PBEsol predicts that Ta₂WRu (space group Fm3̄m) (remark: doubtful) has a density of states N(E) averaged over approximately E_F ± 0.4 eV of 0.466 states/eV per atom.
HISS predicts that S substituting for C in V2AlC MAX phase (space group P63/mmc) (1 in 8) has a density of states N(E) averaged over approximately E_F ± 0.4 eV of 0.373 states/eV per atom.